{"compound": "zirconium niobium iridium silicide ZrNb2IrSi4", "space_group": "Pm", "method": "optB88-vdW", "density of states within about 0.2 eV of the Fermi level [states/eV per atom]": 0.584}
{"compound": "Fe-Cu-Ni compound Fe2CuNi", "space_group": "R-3m", "method": "PW91", "density of states within about 0.2 eV of the Fermi level [states/eV per atom]": 0.848, "mean Fermi velocity [10⁵ m/s]": 3.324, "spin polarisation near the Fermi level [%]": -42.97, "largest spin moment on one atom [μB]": 2.400}
{"compound": "Ti-Nb-Ru compound Ti3Nb2Ru5", "space_group": "P2/m", "system": "-0.8% uniaxial strain along [100]", "method": "SCAN", "density of states within about 0.2 eV of the Fermi level [states/eV per atom]": 0.623}
{"compound": "C1 N2 Nb1 W2", "space_group": "P-6m2", "method": "PBE+SOC", "density of states within about 0.2 eV of the Fermi level [states/eV per atom]": 0.281}
{"compound": "Fe-Co-Pt-Ni compound Fe4CoPt2Ni", "space_group": "R3m", "method": "r2SCAN meta-GGA", "density of states within about 0.2 eV of the Fermi level [states/eV per atom]": 0.854, "spin polarisation near the Fermi level [%]": -69.96, "largest spin moment on one atom [μB]": 3.144}
{"compound": "chromium tantalum telluride CrTaTe4", "space_group": "P2/m", "method": "r2SCAN meta-GGA", "density of states within about 0.2 eV of the Fermi level [states/eV per atom]": 0.262, "spin polarisation near the Fermi level [%]": -11.01, "largest spin moment on one atom [μB]": 3.082}
{"compound": "As2 Ga1 In2 Sb1", "space_group": "P3m1", "method": "PW91", "density of states within about 0.2 eV of the Fermi level [states/eV per atom]": 0.071}
{"compound": "Ta3Al5", "space_group": "P4/mmm", "method": "MS2", "remark": "doubtful", "density of states within about 0.2 eV of the Fermi level [states/eV per atom]": 0.412}
{"compound": "R8 germanium", "method": "r2SCAN meta-GGA", "density of states within about 0.2 eV of the Fermi level [states/eV per atom]": 0.084}
{"compound": "C3 Ge2 Si5", "space_group": "Cm", "system": "+1.2% uniaxial strain along [001]", "method": "GFN1-xTB (tight binding)", "remark": "doubtful: this method may have relaxed the cell to another structure than the given one", "density of states within about 0.2 eV of the Fermi level [states/eV per atom]": 0.263, "energy relative to the unstrained cell [meV/atom]": 0.880, "uniaxial stress, positive in tension [GPa]": 1.741}
{"compound": "yttrium cobalt silicide YCo2Si2", "space_group": "I4/mmm", "method": "DFT (PBEsol)", "density of states within about 0.2 eV of the Fermi level [states/eV per atom]": 0.545}
{"compound": "Al1 La1 Nb1 O6 Pb1", "space_group": "F-43m", "system": "-1% biaxial strain in the (111) plane", "method": "r2SCAN meta-GGA", "density of states within about 0.2 eV of the Fermi level [states/eV per atom]": 0.516, "energy relative to the unstrained cell [meV/atom]": 1.439, "mean in-plane stress, positive in tension [GPa]": -2.233}
{"compound": "hcp yttrium", "method": "r2SCAN meta-GGA", "density of states within about 0.2 eV of the Fermi level [states/eV per atom]": 1.865}
{"compound": "fcc elemental ruthenium", "method": "DFT (PBE)", "density of states within about 0.2 eV of the Fermi level [states/eV per atom]": 1.113, "mean Fermi velocity [10⁵ m/s]": 6.676, "shear modulus (Hill average) [GPa]": 191.8, "Young's modulus (Hill average) [GPa]": 476.3, "elastic constant C11 [GPa]": 477.8, "elastic constant C12 [GPa]": 221.8, "measured": "Ru (P63/mmc): shear modulus 175 GPa (298 K), Young's modulus 430 GPa"}
{"compound": "C4 Ge1 Hf2 Si3", "space_group": "R3m", "system": "+3% biaxial strain in the (0001) plane", "method": "rev-vdW-DF2", "density of states within about 0.2 eV of the Fermi level [states/eV per atom]": 0.165, "energy relative to the unstrained cell [meV/atom]": 23.50, "mean in-plane stress, positive in tension [GPa]": 8.694}
{"compound": "Ge2P2Te", "system": "sheet", "method": "DFT-LDA", "remark": "doubtful", "density of states within about 0.2 eV of the Fermi level [states/eV per atom]": 0.361}
{"compound": "niobium(IV) oxide", "space_group": "I4_1/amd", "system": "at 3 GPa", "method": "DFT (PBE)", "density of states within about 0.2 eV of the Fermi level [states/eV per atom]": 0.249}
{"compound": "A15 Nb3Pt", "space_group": "Pm-3n", "system": "+2% uniaxial strain along [110]", "method": "PW91", "density of states within about 0.2 eV of the Fermi level [states/eV per atom]": 1.218}
{"compound": "As2 Be3 In1 P1", "space_group": "P-6m2", "method": "DFT (PBE)", "density of states within about 0.2 eV of the Fermi level [states/eV per atom]": 0.292}
{"compound": "A15 V3Ge", "system": "-3% biaxial strain in the (001) plane", "method": "DFT-LDA", "density of states within about 0.2 eV of the Fermi level [states/eV per atom]": 1.053, "energy relative to the unstrained cell [meV/atom]": 16.12, "mean in-plane stress, positive in tension [GPa]": -9.713}
{"compound": "Sr-Mg compound SrMg", "space_group": "Pm-3m", "method": "r2SCAN+D4", "density of states within about 0.2 eV of the Fermi level [states/eV per atom]": 0.872, "mean Fermi velocity [10⁵ m/s]": 5.213}
{"compound": "sodium niobium oxide NaNbO2", "space_group": "P3m1", "method": "PW91", "density of states within about 0.2 eV of the Fermi level [states/eV per atom]": 0.515}
{"compound": "Fe-Co-Pd compound Fe2Co7Pd", "space_group": "P3m1", "method": "r2SCAN meta-GGA", "density of states within about 0.2 eV of the Fermi level [states/eV per atom]": 0.802, "spin polarisation near the Fermi level [%]": -67.02, "largest spin moment on one atom [μB]": 2.822}
{"compound": "GaNbSe4", "space_group": "P2/m", "system": "+1.6% biaxial strain in the (100) plane", "method": "LDA (VWN)", "density of states within about 0.2 eV of the Fermi level [states/eV per atom]": 0.377}
{"compound": "B2 C2 Cd1 Mg1", "space_group": "Pmm2", "method": "DFT (PBEsol)", "density of states within about 0.2 eV of the Fermi level [states/eV per atom]": 0.172}
{"compound": "W-Mo-Ni-Ir compound WMoNi5Ir", "space_group": "Amm2", "method": "DFT-LDA", "density of states within about 0.2 eV of the Fermi level [states/eV per atom]": 0.787}
{"compound": "cubic perovskite strontium cobaltate", "system": "+1% biaxial strain in the (001) plane", "method": "RPBE", "density of states within about 0.2 eV of the Fermi level [states/eV per atom]": 0.701, "spin polarisation near the Fermi level [%]": -75.53, "largest spin moment on one atom [μB]": 1.765, "measured": "unstrained SrCoO3 (cubic perovskite, Pm-3m): ordered moment 2.1 μB (polycrystal, for Co, electrochemical synthesis)"}
{"compound": "Hf1 S2 Sn1 Te2", "system": "sheet, -3% uniaxial strain in its plane, at right angles to a shortest lattice vector", "method": "DFT (PBE)", "density of states within about 0.2 eV of the Fermi level [states/eV per atom]": 0.265}
{"compound": "Ni-Al compound NiAl7", "space_group": "P-6m2", "method": "DFT (PBE)", "density of states within about 0.2 eV of the Fermi level [states/eV per atom]": 0.391}
{"compound": "Ge2 Hf1 Si1", "space_group": "Pm", "method": "DFT (PBEsol)", "density of states within about 0.2 eV of the Fermi level [states/eV per atom]": 0.592, "mean Fermi velocity [10⁵ m/s]": 4.108}
{"compound": "manganese bismuthide", "space_group": "P6_3/mmc", "method": "AM05", "density of states within about 0.2 eV of the Fermi level [states/eV per atom]": 0.532, "mean Fermi velocity [10⁵ m/s]": 5.191, "spin polarisation near the Fermi level [%]": -0.09, "largest spin moment on one atom [μB]": 3.383, "measured": "ordered moment 3.8 μB (powder, for Mn, 293 K, form factor extrapolated to H = 0, neutron diffraction)"}
{"compound": "Ge2SbGaTe5", "space_group": "P3m1", "system": "+1% biaxial strain in the (0001) plane, other dimensions held", "method": "WC", "density of states within about 0.2 eV of the Fermi level [states/eV per atom]": 0.288}